rev-vdW-DF2 run on Ir(100) with adsorbed CCHCHCHC finished: shortest C–Ir bond length between adsorbate and surface = 1.93 Å, longest C–C bond in the adsorbed species = 1.46 Å, longest C–H bond in the adsorbed species = 1.10 Å